hexagonal Sc3Rh2PtGa3 (space group No. 189) by r2SCAN => mean Bader charge on scandium atoms 1.60 e, mean Bader charge on rhodium atoms -1.63 e, mean Bader charge on platinum atoms -1.62 e, mean Bader charge on gallium atoms 0.02 e
tetragonal HfCrGe (space group No. 139) by r2SCAN => mean Bader charge on hafnium atoms 1.38 e, mean Bader charge on chromium atoms 0.36 e, mean Bader charge on germanium atoms -1.74 e
tetragonal Mg4TiIn5 (space group No. 123) by r2SCAN => mean Bader charge on magnesium atoms 1.43 e, mean Bader charge on titanium atoms 0.87 e, mean Bader charge on indium atoms -1.31 e
rhombohedral La2YCu2Al7 (space group No. 166) by r2SCAN => mean Bader charge on lanthanum atoms 1.06 e, mean Bader charge on yttrium atoms 1.63 e, mean Bader charge on copper atoms -1.94 e, mean Bader charge on aluminum atoms 0.02 e
Mg12Pd5Ga2 (space group C2/m) by r2SCAN => mean Bader charge on magnesium atoms 1.41 e, mean Bader charge on palladium atoms -2.57 e, mean Bader charge on gallium atoms -2.06 e
orthorhombic ScHf5Co6 (space group No. 71) by r2SCAN => mean Bader charge on scandium atoms 1.49 e, mean Bader charge on hafnium atoms 1.37 e, mean Bader charge on cobalt atoms -1.39 e
triclinic C10H40Mn2N10S6Sn2 (space group No. 2) by r²SCAN+rVV10 => mean Bader charge on nitrogen atoms -1.17 e, mean Bader charge on hydrogen atoms 0.21 e, mean Bader charge on manganese atoms 1.42 e, mean Bader charge on tin atoms 1.57 e, mean Bader charge on carbon atoms 0.34 e, mean Bader charge on sulfur atoms -1.01 e
monoclinic Rb2HfSb2O6 (space group No. 12) by r²SCAN+rVV10 => mean Bader charge on rubidium atoms 0.83 e, mean Bader charge on hafnium atoms 2.77 e, mean Bader charge on antimony atoms 1.81 e, mean Bader charge on oxygen atoms -1.34 e
orthorhombic La6Pd2In (space group No. 71) by r2SCAN => mean Bader charge on lanthanum atoms 0.87 e, mean Bader charge on palladium atoms -1.73 e, mean Bader charge on indium atoms -1.77 e
hexagonal ErMgAg (space group No. 189) by r2SCAN => mean Bader charge on erbium atoms 1.42 e, mean Bader charge on magnesium atoms 1.29 e, mean Bader charge on silver atoms -2.71 e
cubic Sr2Ca6IrAu (space group No. 225) by r2SCAN => mean Bader charge on strontium atoms 0.61 e, mean Bader charge on calcium atoms 1.02 e, mean Bader charge on iridium atoms -4.29 e, mean Bader charge on gold atoms -3.04 e
trigonal W2TeSe3 (space group No. 156) by r²SCAN+rVV10 => mean Bader charge on tungsten atoms 1.06 e, mean Bader charge on tellurium atoms -0.32 e, mean Bader charge on selenium atoms -0.60 e
cubic Ca2MgSn (space group No. 225) by r2SCAN => mean Bader charge on calcium atoms 1.26 e, mean Bader charge on magnesium atoms -0.24 e, mean Bader charge on tin atoms -2.29 e
triclinic KBi(IO3)3(OH) (space group No. 2) by r2SCAN => mean Bader charge on potassium atoms 0.88 e, mean Bader charge on bismuth atoms 2.11 e, mean Bader charge on hydrogen atoms 0.56 e, mean Bader charge on iodine atoms 2.68 e, mean Bader charge on oxygen atoms -1.16 e
Ti2AgZn (space group P4mm) by r2SCAN => mean Bader charge on silver atoms -0.64 e, mean Bader charge on zinc atoms -0.38 e
triclinic Li2Fe2Si4O11 (space group No. 2) by r²SCAN+U => mean Bader charge on lithium atoms 0.91 e, mean Bader charge on iron atoms 1.51 e, mean Bader charge on silicon atoms 3.33 e, mean Bader charge on oxygen atoms -1.65 e
triclinic Tl4Mo5O17 (space group No. 2) by r2SCAN => mean Bader charge on thallium atoms 0.87 e, mean Bader charge on molybdenum atoms 2.76 e, mean Bader charge on oxygen atoms -1.02 e
rhombohedral Y3ZrIr8 (space group No. 160) by r2SCAN => mean Bader charge on yttrium atoms 1.73 e, mean Bader charge on zirconium atoms 1.74 e, mean Bader charge on iridium atoms -0.87 e
AuSc4TeSe2 (space group P2/m) by r2SCAN => mean Bader charge on gold atoms -1.98 e, mean Bader charge on scandium atoms 1.60 e, mean Bader charge on tellurium atoms -1.40 e, mean Bader charge on selenium atoms -1.52 e
tetragonal Sr2NiIr3Si4 (space group No. 115) by r2SCAN => mean Bader charge on strontium atoms 1.38 e, mean Bader charge on nickel atoms -0.24 e, mean Bader charge on iridium atoms -1.90 e, mean Bader charge on silicon atoms 0.80 e
rhombohedral BaIrCu2 (space group No. 166) by r2SCAN => mean Bader charge on barium atoms 1.27 e, mean Bader charge on iridium atoms -1.05 e, mean Bader charge on copper atoms -0.11 e
Pd4AuSn (space group C2/m) by r2SCAN => mean Bader charge on palladium atoms -0.15 e, mean Bader charge on gold atoms -0.26 e, mean Bader charge on tin atoms 0.88 e
monoclinic Y2CrTiO6 (space group No. 14) by r²SCAN+U => mean Bader charge on yttrium atoms 2.23 e, mean Bader charge on chromium atoms 1.85 e, mean Bader charge on titanium atoms 2.03 e, mean Bader charge on oxygen atoms -1.39 e
orthorhombic Fe5Sn (space group No. 65) by r2SCAN => mean Bader charge on iron atoms 0.02 e, mean Bader charge on tin atoms -0.09 e